First-principles data

* AgScOSe [No. 129], temperature: 600, bands: hse06, doping: 21: Boltzmann transport with scattering in proportion to the density of states (r2SCAN's bands fitted to HSE06's, with spin-orbit coupling) Seebeck coefficient with 10²¹ electrons per cm³ at 600 K, with scattering in proportion to the density of states 66 μV/K, Seebeck coefficient with 10²¹ holes per cm³ at 600 K, with scattering in proportion to the density of states 131 μV/K